{"compound": "ZrV2", "space_group": "P63/mmc", "method": "r²SCAN", "formation energy [eV atom⁻¹]": 0.05}
{"compound": "Y2Rh4In3", "space_group": "Cmce", "method": "r²SCAN", "formation energy [eV atom⁻¹]": -0.70}